DFT results

1. amorphous In-Ga-Zn-O (In:Ga:Zn = 2:2:1), O atom (bonded to 3 In and 1 Zn at 1.96 to 2.36 Å), defect-free, quenched sample 7: LAK on r²SCAN geometries (remark: such values missed their lab check; a learned potential made the glass) ¹⁷O quadrupole coupling constant (C_Q) -2.98 MHz
2. bare Ge(100), with buckled dimers (p(2×2)), Cl atom (bonded to Ge of the surface) of reacted ClF3 (split into Cl (on Ge) and 3 × F (on Ge)), coverage 0.78 per nm²: PBEsol ΔSCF on r²SCAN+rVV10 geometries (remark: not checked against measurements; other products may be lower) shift in Cl 2p3/2 core ionisation energy relative to chlorine attached to 3 F in ClF3 gas -9.53 eV
3. pair of neutral I and Ba atoms in vacuum, lowest electronic state found, spin-unrestricted: scalar-relativistic MP2 (remark: less sure, as one determinant describes the pair poorly; unlike r2SCAN's) 2M_S at R = 0.8 Å 7
4. Si_ad on Si-terminated ZrSi(010) (CrB type), ideal cut, lowest-energy termination: PBEsol + transition-state theory with r²SCAN vibrations (remark: the same calculation in r2SCAN missed its lab check on pure metals' adatoms) log10 of the defect diffusion coefficient along [001] in cm²/s at 300 °C -10.2, log10(δD_s / cm³ s⁻¹) at 100 °C along [001], stoichiometric crystal -30.4, log10(δD_s / cm³ s⁻¹) at 300 °C along [001], stoichiometric crystal -23.1, log10(δD_s / cm³ s⁻¹) at 400 °C along [001], stoichiometric crystal -21.1
5. O/RuAl(110), CsCl-type substrate, O coverage of 4.0 atoms/nm² after random deposition and anneal, mean of 2 samples, 101 Å² surface cell: LAK + Boltzmann transport (remark: the same calculation in r2SCAN missed its lab check on pure metals) surface diffuseness 1 − p (0 = fully specular) 0.754, excess resistivity × film thickness per surface, thick-film limit, mean over current directions 8.25 μΩ cm nm, surface-scattering contribution to the resistivity–thickness product per surface, thick-film limit, current along [001] 4.06 μΩ cm nm, surface-scattering contribution to the resistivity–thickness product per surface, thick-film limit, current along [1-10] 12.45 μΩ cm nm
6. rhombohedral YOF (R-3m, #166), H-on-F substitution, with the pure elements as reservoirs: HSE06 (remark: not checked against measurements) formation energy ΔE_f with the Fermi level at the center of the bandgap 5.04 eV, lowest-formation-energy charge state at midgap 0.00 e, formation energy (charge +2, Fermi level at VBM) -1.41 eV, formation energy (charge 0, Fermi level at VBM) 5.04 eV, formation energy (charge -1, Fermi level at VBM) 11.20 eV, formation energy (charge -2, Fermi level at VBM) 17.50 eV
7. freestanding ZrO2 membrane with (111) faces and 5 cation layers, derived from the polar oIII polymorph (Pca2_1), polar axis c, with 1 × (O replaced by 2 F) on each face per 46 Å² cell: r²SCAN+rVV10 (remark: not checked against measurements; it may have no barrier to the lower form; only metastable) ⟨q_Bader⟩ of cations in cation layer 1 (numbered from the surface that P points to) 2.68 e, ⟨q_Bader⟩ of cations in cation layer 2 (numbered from the surface that P points to) 2.68 e, ⟨q_Bader⟩ of cations in cation layer 3 (numbered from the surface that P points to) 2.68 e, ⟨q_Bader⟩ of cations in cation layer 4 (numbered from the surface that P points to) 2.68 e, ⟨q_Bader⟩ of cations in cation layer 5 (numbered from the surface that P points to) 2.68 e
8. the gas-phase reaction CH2CCHC(CH2)OH → CH2CCHCCH + H2O: transition-state theory on ωB97M-V//PBE0-D3(BJ) with Lindemann falloff (remark: this method missed its lab check on main-group rates) log₁₀ of the unimolecular rate constant k_uni (s⁻¹) at 300 °C in 100 Pa of N2 -13.9
9. polar orthorhombic (Pca21) ZrO2 with Mg on 3.12% of the cation sites and compensating vacancies on 1.56% of the O sites, (001) film at -3% biaxial strain, one quasi-random Zr31MgO63 cell, uniform polarization reversal with oxygen crossing the cation planes, through Pbcm: r²SCAN+rVV10 (remark: not checked against measurements) polarization reversal barrier 89.1 meV per formula unit, total energy change on polarization reversal with the dopant configuration frozen -0.1 meV per formula unit, spontaneous polarization P_s (half the switched charge along c) 63.1 μC/cm2
10. hydroxylated bixbyite In2O3(111) with 3.4×10¹⁴ cm⁻² bridging OH groups, reaction O-H* + O-InMe2* → (O)2InMe* + CH4 (later ligand exchange; following O-H* + InMe3 → O-InMe2* + CH4; the grafted In is bonded to one O and one OH of the surface), 1.78 nm² cell: HSE06-D3(BJ)//r²SCAN+rVV10 (remark: r2SCAN+rVV10 missed its lab check on barriers; a lower path may exist) E_a 1.56 eV, reverse activation barrier with an intermediate as starting state 0.99 eV
11. 2H-AlN, Al interstitial, charge +3, atom: N with 5 Al at 1.87 to 2.15 Å, 2.1 Å from the defect: HSE06 ΔSCF on r²SCAN geometries (remark: such values missed their lab check) binding-energy shift of the N 1s photoemission peak from its position in the defect-free material 2.32 eV
12. RuF⁻ formation through loss of neutral CO in DEA to gaseous RuF(CO): ωB97M-V//ωB97X-D3(BJ) (remark: not checked against measurements) thermodynamic threshold energy at 0 K 0.55 eV
13. amorphous In-Ga-Zn oxide (In:Ga:Zn = 1:1:2), Zn atom (bonded to 4 O and 1 H; to 4 O without the defect; 1.87 Å from the defect) at an O vacancy holding one H (charge -1; as H on metal; the missing O was bonded to 1 Ga and 2 Zn; nearest metals Zn at 1.6 Å, Zn at 1.9 Å, Ga at 2.0 Å, Zn at 2.9 Å and Ga at 3.3 Å): r²SCAN (remark: not checked against measurements; a learned potential made the glass; it may ionize in a larger cell; metals trap two of the electrons, and in HSE06 such forms are almost never as stable as charge +1; without the cell's charged background, about 0.2 eV higher per unit of positive charge; with the core hole its sign may differ) initial-state contribution to the Zn 1s binding energy shift from the average over Zn atoms in the defect-free film -0.04 eV, Zn 1s binding energy shift in the initial-state approximation, relative to the same atom without the defect 0.19 eV
14. reaction Ta(GeH3)Cl4(g) + e⁻ → TaCl4⁺(g) + GeH3⁻(g) + e⁻: r²SCAN-D4//ωB97X-D3(BJ) (remark: not checked against measurements) thermodynamic threshold energy at 0 K 7.24 eV
15. Au (Fm-3m, #225), O substituting for Au in an off-center position: RPBE + defect scattering theory residual resistivity per atomic percent in the dilute limit 7.92 μΩ cm per at.%
16. Co(CO)2(NO)(N2)⁺ → Co(CO)2(N2)⁺ + NO (gas phase): ωB97M-V//ωB97X-D3(BJ) (remark: not checked against measurements; spin-contaminated) 0 K dissociation energy 0.86 eV